Task: estimate the HSE06 ΔSCF on r2SCAN+rVV10 geometries result for an O atom (in C5H7O2; bonded to C, and to Al of the surface; accepting an H bond from O; one of 2 alike) of reacted acetylacetone (enol) (split into C5H7O2 (on Al) and H (on O)) on pristine (0001) facet of α-phase Al2O3 (coverage = 0.73/nm2) (remark: not checked against measurements; other products may be lower).
Answer: O 1s CLS w.r.t. the C-bound O site of gas-phase H(acac) 0.19 eV

Task: estimate the LAK ΔSCF on r2SCAN geometries result for a hydroxyl's O at interstitial H (charge +1) in amorphous In-Ga-Zn-O (In:Ga:Zn = 2:1:3) (remark: a learned potential made the glass; without the cell's charged background, about 0.2 eV higher per unit of positive charge; some sites include a lasting rearrangement of the glass).
Answer: O 1s ⟨ΔE_b⟩ over 8 sites (zero at the mean O binding energy of the film without defects) 1.48 eV, lowest O 1s core-level shift among 8 sites, relative to the mean O 1s binding energy of the defect-free film 0.99 eV and O 1s core-level binding energy shift relative to the O average in the defect-free film (maximum over 8 sites) 2.39 eV

Q: What does r2SCAN ΔSCF give for the O atom (of those within 4 Å) whose 1s level changes most at an O vacancy holding two H (charge 0) in amorphous In-Ga-Zn-O (In:Ga:Zn = 2:1:1) (remark: not checked against measurements; a learned potential made the glass; some sites include a lasting rearrangement of the glass)?
A: The O 1s ⟨ΔE_b⟩ over 6 sites (zero at the mean O binding energy of the film without defects) is 0.09 eV, the lowest O 1s core-level shift among 6 sites, relative to the mean O 1s binding energy of the defect-free film is -0.50 eV, the O 1s core-level binding energy shift relative to the O average in the defect-free film (maximum over 6 sites) is 0.63 eV and the 1σ of the O 1s CLS (N = 6 sites) is 0.40 eV.

Q: What does r2SCAN ΔSCF on r2SCAN+rVV10 geometries give for an O atom (in C5HF6O2; bonded to C; accepting an H bond from O) of reacted hexafluoroacetylacetone (enol) (split into C5HF6O2 (on Hf) and H (on O)) on amorphous HfO2 with 6.7 OH per nm² (coverage 0.84 per nm²) (remark: not checked against measurements; one small patch, and a learned potential made the glass; other products may be lower)?
A: The core-level O 1s binding-energy shift (relative to O bonded to C in gaseous Hhfac) is -2.51 eV, the initial-state part of the O 1s shift (relative to O bonded to C in gaseous Hhfac) is -1.16 eV and the final-state (screening) part of the O 1s shift (relative to O bonded to C in gaseous Hhfac) is -1.35 eV.

Task: estimate the r2SCAN ΔSCF result for an O atom (neighbours Ga at 1.82 Å (which has 4 O), Zn at 1.98 Å (4 O), Zn at 2.04 Å (4 O), Zn at 2.13 Å (5 O)) in amorphous In-Ga-Zn-O (In:Ga:Zn = 1:1:4) (sample 3, generated by quenching, no defect introduced) (remark: not checked against measurements; a learned potential made the glass).
Answer: O 1s BE shift vs. mean O BE of the defect-free film 0.20 eV

Q: What does r2SCAN ΔSCF on HSE06 geometries give for an O atom (bonded to 1 H at 0.98 Å and 1 Si at 1.61 Å with an angle of 109°; bonded to the added H; 1.3 Å into the amorphous SiO2 from the interface) at interstitial H (charge -1; 0.6 Å into the amorphous SiO2 from the interface) in a stack of SiO2/4H-SiC(1-100) (remark: atoms' shifts narrowly missed their lab check; one small model of the interface; the H stays a proton, with its electrons on the stack's own atoms)?
A: The core-level shift (CLS) of O 1s from its mean binding energy inside the pristine (defect-free) amorphous SiO2 is -1.79 eV.

Q: What does r2SCAN ΔSCF on r2SCAN+rVV10 geometries give for an O atom (bonded to 2 H, and to Ru of the surface) of intact adsorbed H2O on Ru(0001)-(2×2) with 0.25 ML of O in hcp sites (coverage = 0.99/nm2) (remark: not checked against measurements)?
A: The XPS chemical shift of O 1s vs. O bonded to 2 H in H2O(g) (adsorbate-free surface work function added) is -1.02 eV, the initial-state O 1s CLS vs O bonded to 2 H in H2O(g), after adding Φ of the adsorbate-free surface is 2.58 eV and the core-hole screening part of ΔE_B(O 1s) relative to O coordinated by 2 H in H2O(g), with the adsorbate-free work function Φ added is -3.60 eV.

Task: estimate the r2SCAN ΔSCF on HSE06 geometries result for an O atom (bonded to 2 Si at 1.61 to 1.62 Å with an angle of 136°; 5.4 Å into the amorphous SiO2 from the interface) in a stack of SiO2/strained-Si0.5Ge0.5(001) (in-plane lattice constant of Si) (remark: atoms' shifts narrowly missed their lab check; one small model of the interface; the alloy is an ordered stand-in).
Answer: O 1s binding energy shift relative to the average inside the amorphous SiO2 -0.04 eV